Formula	Symmetry	System	Functional	Remark	Result
α-quartz silica	P3₂21	Ag_{Si}, charge +1, spin 1, about C1 symmetry	PBEsol on HSE06 geometries	a lower, rearranged state exists; may be spin-contaminated	net spin on all the Ag atoms 0.13 electrons; net spin on all the O atoms 1.89 electrons; net spin on all the Si atoms -0.01 electrons
β-Si3N4	P63/m	interstitial Ag, charge -2, spin 1/2, about Cs symmetry	PBEsol on HSE06 geometries	this charge is never the stable one	net spin on all the Ag atoms 0.14 electrons; net spin on all the N atoms 0.37 electrons; net spin on all the Si atoms 0.49 electrons
wurtzite zinc oxide	-	nearest-neighbor Na_{Zn}–Ag_{Zn} pair, charge 0, spin 1, about Cs symmetry	PBEsol on HSE06 geometries	-	net spin on all the Ag atoms 0.50 electrons; net spin on all the Na atoms 0.00 electrons; net spin on all the O atoms 1.31 electrons; net spin on all the Zn atoms 0.19 electrons